Calculations on H2 adsorbed on a full inhibitor layer of 1,2,4-triazole (bound by triazole + NH2* → C2H2N3* + NH3; 3.4 per nm²) on a-Si$_3$N$_4$ with an areal density of 4.3 per nm² for NH$_2$ and 4.3 per nm² for NH (1.16 nm² cell, gas at 10 Pa) with transition-state theory on r2SCAN+rVV10 (remark: this method missed its lab check on layers' densities and losses; one patch of a glass that a learned potential made; the slab has a lower form) yield a log10 of the equilibrium fractional coverage by the intact molecule, ignoring reactions (250 °C) of -8.2. With transition-state theory on ωB97M-V//r2SCAN+rVV10, we obtain for bis(ethylcyclopentadienyl)ruthenium adsorbed on a full inhibitor layer of hexamethyldisilazane (bound by SiMe3(NHSiMe3) + H* → SiC3H9* + SiC3H11N; 2.8 per nm²), less one molecule per cell, on amorphous SiO2 with 4.1 OH per nm² (1.45 nm² cell, gas at 10 Pa) (remark: not checked against measurements; one patch of a glass that a learned potential made; the slab has a lower form; with estimated vibrations) a log10 of the equilibrium fractional coverage by the intact molecule, ignoring reactions (250 °C) of -7.2. With transition-state theory on optB88-vdW//r2SCAN+rVV10, we obtain for tricarbonyl(trimethylenemethane)ruthenium adsorbed on a full inhibitor layer of HCOOH (bound by HCOOH → CHO2* + ½ H2; 5.6 per nm²) on clean (100)-oriented TiN surface (1.78 nm² cell, gas at 10 Pa) (remark: not checked against measurements; with estimated vibrations) a log10 of the equilibrium fractional coverage by the intact molecule, ignoring reactions (250 °C) of -8.1. With transition-state theory on r2SCAN+rVV10, we obtain for SiH2I2 adsorbed on a full inhibitor layer of butanethiol (bound by BuSH → C4H9* + S* + ½ H2; 2.7 per nm²) on W (110), bare (1.48 nm² cell, gas at 10 Pa) (remark: not checked against measurements; with estimated vibrations) a log10 of the equilibrium fractional coverage by the intact molecule, ignoring reactions (400 °C) of -9.5. Calculations on dicarbonyl(cyclopentadienyl)cobalt adsorbed on Ru (0001), bare (1.01 nm² cell, gas at 10 Pa) with transition-state theory on r2SCAN+rVV10 yield a log10 of the equilibrium fractional coverage by the intact molecule, ignoring reactions (250 °C) of 0.0. With transition-state theory on optB88-vdW//r2SCAN+rVV10, we obtain for BCl3 adsorbed on Si(100)-(2×1) with H-Si-Si-H surface dimers (one H per dimer atom) (1.18 nm² cell, gas at 10 Pa) (remark: not checked against measurements) a log10 of the equilibrium fractional coverage by the intact molecule, ignoring reactions (250 °C) of -8.6. Calculations on bis(ethylcyclopentadienyl)ruthenium adsorbed on a full inhibitor layer of trimethoxy(propyl)silane (bound by Si(nPr)(OMe)3 + H* → SiC5H13O2* + CH4O; 2.5 per nm²), less one molecule per cell, on amorphous HfO2 with 6.7 OH per nm² (1.19 nm² cell, gas at 10 Pa) with transition-state theory on optB88-vdW//r2SCAN+rVV10 (remark: not checked against measurements; one patch of a glass that a learned potential made; with estimated vibrations) yield a log10 of the equilibrium fractional coverage by the intact molecule, ignoring reactions (250 °C) of -3.0. Calculations on tetrakis(dimethylamido)hafnium adsorbed on a full inhibitor layer of acetylacetone (enol) (bound by Hacac + OH* → C5H7O2* + H2O; 3.0 per nm²) on hydroxylated m-ZrO$_2$($\bar{1}$11) with 4.5 bridging OH/nm² (1.33 nm² cell, gas at 10 Pa) with transition-state theory on rev-vdW-DF2//r2SCAN+rVV10 (remark: not checked against measurements; with estimated vibrations) yield a log10 of the equilibrium fractional coverage by the intact molecule, ignoring reactions (250 °C) of -11.3.